r²SCAN gives a free-standing 0.73 nm thick (100) film of OsSi [Pm-3m] (5 atomic layers, both faces Si-terminated, 300 K, current along [010]) (remark: not checked against measurements; a lower magnetic state may have been missed; magnetic here, unlike the bulk, perhaps spuriously; functionals differ widely on its moments; another spin state competes) a ballistic conductance per unit width at E − EF = -0.2 eV of 5.17 G₀/nm, a ballistic conductance per unit width at E − EF = -0.1 eV of 4.81 G₀/nm, a ballistic conductance per unit width at E − EF = +0.1 eV of 5.42 G₀/nm and a ballistic conductance per unit width at E − EF = +0.2 eV of 6.62 G₀/nm.
PBEsol + non-self-consistent spin-orbit coupling on rescaled r2SCAN geometries gives a freestanding 1.25-nm-thick (101)-oriented thin film of IrSi [Pnma, #62] (18-atomic-layer slab, both surfaces Ir-terminated, unrelaxed spacing of 0.21 Å to the subsurface Si layer, T = 300 K, transport along [010]) (remark: not checked against measurements; functionals differ widely on its moments) a ballistic conductance per unit width at E − EF = -0.2 eV of 6.56 G₀/nm, a ballistic conductance per unit width at E − EF = -0.1 eV of 8.16 G₀/nm, a ballistic conductance per unit width at E − EF = +0.1 eV of 10.5 G₀/nm and a ballistic conductance per unit width at E − EF = +0.2 eV of 9.49 G₀/nm.
r²SCAN gives a freestanding 2.48-nm-thick (010)-oriented thin film of ZrSi₂ [Cmcm, #63] (16-atomic-layer slab, both surfaces Si-terminated, unrelaxed spacing of 2.14 Å to the subsurface Zr layer, T = 300 K, transport along [001]) (remark: not checked against measurements) a ballistic conductance normalised to width of 13.5 G₀/nm, a specific ballistic conductance Gb/A of 0.422 ×10¹⁵ S/m², a specific ballistic conductance (G/A) divided by its bulk value of 1.13 and a σ/σ_bulk in the constant relaxation time approximation with τ = τ_bulk of 0.994.
RPBE on rescaled r2SCAN geometries gives a freestanding 0.65-nm-thick (112̄0)-oriented thin film of MoP [P6̄m2, #187] (4 atomic planes, ordered array of 5.6 O adatoms per nm² on the upper surface, at 300 K, current flow in the [11̄00] direction) (remark: not checked against measurements; a lower magnetic state may have been missed; functionals differ widely on its moments; very sensitive to the Fermi level) a ballistic conductance normalised to width of 1.57 G₀/nm, a specific ballistic conductance Gb/A of 0.187 ×10¹⁵ S/m², a specific ballistic conductance (G/A) divided by its bulk value of 0.312, a σ/σ_bulk in the constant relaxation time approximation with τ = τ_bulk of 0.0872, a majority-spin ballistic conductance fraction G_maj/(G_maj + G_min) of 50 % and a ballistic conductance relative to the clean film along the same crystal direction of 0.515.
PBEsol on rescaled r2SCAN geometries gives a free-standing 1.26 nm thick (101) film of Ru2Al3 [I4/mmm] (21 atomic layers, both faces Al-terminated and cut 0.58 Å above the next Al layer, 300 K, current along [1-1-1]) (remark: not checked against measurements) a ballistic conductance normalised to width of 5.27 G₀/nm, a specific ballistic conductance Gb/A of 0.324 ×10¹⁵ S/m², a specific ballistic conductance (G/A) divided by its bulk value of 0.977 and a σ/σ_bulk in the constant relaxation time approximation with τ = τ_bulk of 0.751.
PBEsol + non-self-consistent spin-orbit coupling on rescaled r2SCAN geometries gives a free-standing 0.8 nm thick (100) film of AuAl2 [Fm-3m] (5 atomic layers, both faces Al-terminated, 300 K, current along [011]) (remark: not checked against measurements) a ballistic conductance per unit width at E − EF = -0.2 eV of 7.50 G₀/nm, a ballistic conductance per unit width at E − EF = -0.1 eV of 8.58 G₀/nm, a ballistic conductance per unit width at E − EF = +0.1 eV of 8.42 G₀/nm and a ballistic conductance per unit width at E − EF = +0.2 eV of 8.26 G₀/nm.
RPBE on rescaled r2SCAN geometries predicts that a free-standing 1.06 nm thick (100) film of TiN [Fm-3m] (5 atomic layers, with 5.6 N atoms/nm² adsorbed in an ordered layer on the top face, 300 K, current along [001]) (remark: not checked against measurements) has a ballistic conductance per unit width at E − EF = -0.2 eV of 12.2 G₀/nm, a ballistic conductance per unit width at E − EF = -0.1 eV of 13.1 G₀/nm, a ballistic conductance per unit width at E − EF = +0.1 eV of 13.7 G₀/nm and a ballistic conductance per unit width at E − EF = +0.2 eV of 13.9 G₀/nm.
r²SCAN gives a freestanding 1.16-nm-thick (0001)-oriented thin film of Ti [P6₃/mmc, #194] (5-layer slab at 300 K, current in the [11̄00] direction) (remark: not checked against measurements; magnetic here, unlike the bulk, perhaps spuriously; functionals differ widely on its moments) a ballistic conductance normalised to width of 7.44 G₀/nm, a specific ballistic conductance Gb/A of 0.497 ×10¹⁵ S/m², a specific ballistic conductance (G/A) divided by its bulk value of 0.836, a σ/σ_bulk in the constant relaxation time approximation with τ = τ_bulk of 0.739 and a proportion of the ballistic conductance G_bal in the spin channel with the higher transmission of 50 %.
PBEsol on rescaled r2SCAN geometries predicts that a freestanding 0.21-nm-thick (011̄2)-oriented thin film of Pt₂Al₃ [P3̄m1, #164] (3-layer slab at 300 K, current in the [21̄1̄0] direction) (remark: not checked against measurements) has a ballistic conductance normalised to width of 3.64 G₀/nm, a specific ballistic conductance Gb/A of 1.34 ×10¹⁵ S/m², a specific ballistic conductance (G/A) divided by its bulk value of 2.76 and a σ/σ_bulk in the constant relaxation time approximation with τ = τ_bulk of 3.33.
RPBE on rescaled r2SCAN geometries predicts that a freestanding 1.28-nm-thick (100)-oriented thin film of NiSi [Pnma, #62] (20-atomic-layer slab, both surfaces Si-terminated, unrelaxed spacing of 0.87 Å to the subsurface Ni layer, ordered F adlayer (5.4 atoms/nm²) on the top surface, T = 300 K, transport along [010]) (remark: not checked against measurements) has a ballistic conductance normalised to width of 8.71 G₀/nm, a specific ballistic conductance Gb/A of 0.519 ×10¹⁵ S/m², a specific ballistic conductance (G/A) divided by its bulk value of 0.922, a σ/σ_bulk in the constant relaxation time approximation with τ = τ_bulk of 0.553 and a ballistic conductance relative to the clean film along the same crystal direction of 1.01.
r²SCAN gives a freestanding 0.42-nm-thick (110)-oriented thin film of Al₃Zr [I4/mmm, #139] (D0₂₃ structure, 3 atomic layers, Al-terminated on both faces, 300 K, current along [11̄0]) (remark: not checked against measurements; partly reconstructed from the ideal cut) a ballistic conductance per unit width at E − EF = -0.2 eV of 4.11 G₀/nm, a ballistic conductance per unit width at E − EF = -0.1 eV of 3.54 G₀/nm, a ballistic conductance per unit width at E − EF = +0.1 eV of 2.50 G₀/nm and a ballistic conductance per unit width at E − EF = +0.2 eV of 2.77 G₀/nm.
RPBE on rescaled r2SCAN geometries predicts that a freestanding 3.11-nm-thick (111)-oriented thin film of Ir [Fm3̄m, #225] (14 atomic planes, ordered array of 7.8 N adatoms per nm² on the upper surface, at 300 K, current flow in the [12̄1] direction) (remark: not checked against measurements) has a ballistic conductance per unit width at E − EF = -0.2 eV of 59.4 G₀/nm, a ballistic conductance per unit width at E − EF = -0.1 eV of 60.9 G₀/nm, a ballistic conductance per unit width at E − EF = +0.1 eV of 58.8 G₀/nm and a ballistic conductance per unit width at E − EF = +0.2 eV of 58.5 G₀/nm.